DFT results

- Rb2LiNiF6 (I4/mmm): r2SCAN+U shifted to the HSE06 gap direct absorption edge (α = 1 μm⁻¹) 3.29 eV, calculated absorption onset relative to the band gap 0.23 eV, direct absorption edge (α = 10 μm⁻¹) 3.35 eV, direct absorption coefficient at 589 nm 0.00 per μm, theoretical maximum power conversion efficiency of a 0.5 μm thick solar cell from direct absorption 1.6 %
- CsLiHfSe3 (Cmcm): r2SCAN+rVV10 E_f -1.58 eV/atom
- Cr2UVO8 (Cmmm): r2SCAN+U calculated bandgap 0.59 eV
- Tl4La3CeS8 (R-3m): r2SCAN+rVV10 distance to the convex hull 7 meV per atom, atomization energy per atom 4.91 eV/atom, crystallographic density Dx 5.90 g/cm³, SOC-corrected formation energy -1.682 eV/atom
- Ti4GaSiN2 (P-6m2): r2SCAN σ_abs/V for a small spherical nanoparticle in water at λ = 400–700 nm 15 μm²/μm³, σ_abs/V for a small spherical nanoparticle in water at λ = 700–1350 nm 5.6 μm²/μm³
- CsKCd2P2 (P-3m1): r2SCAN+rVV10 V/N 29.5 Å³/atom
- C16H12FNO2S (P-1): r2SCAN+rVV10 hole effective mass at 18° from the normal to the ac plane 13 mₑ
- KSrMnCl5 (C2/c): r2SCAN+U+rVV10 shifted to the HSE06 gap n(0) 1.61, high-frequency dielectric constant 2.58, optical constant n at 589 nm 1.63, optical anisotropy Δn in the long-wavelength limit 0.016, optical anisotropy Δn (589 nm) 0.017, Vd 45